DFT results

InMoO₄(010) slab in Cmmm, t_film = 13.6 Å by r2SCAN+rVV10 => magnetic moment 0.17 μB/atom
copper sulfate (CuSO₄) in P2₁/m by rev-vdW-DF2 (remark: not the ground state) => magnetic moment 0.17 μB/atom
AlCu₂Co₂(101̄1) slab in R3̄m, t_film = 6.6 Å by HSE06 => magnetic moment 0.68 μB/atom
Mn3FeSe4F4 in P3m1 by r2SCAN+rVV10 => magnetic moment 1.35 μB/atom
NiTi2O5 in Cmcm by HSE06 => magnetic moment 0.25 μB/atom
VSn2 in P6222, (0001) surface, 12.1 Å film by PBEsol (remark: doubtful) => magnetic moment 0.13 μB/atom
samarium oxyfluoride (SmOF) in Pnma, (010) face, t_film = 3.7 Å by r2SCAN => magnetic moment 1.67 μB/atom
GaCoFe(100) slab in I4mm, t_film = 7.1 Å by PBEsol => magnetic moment 1.29 μB/atom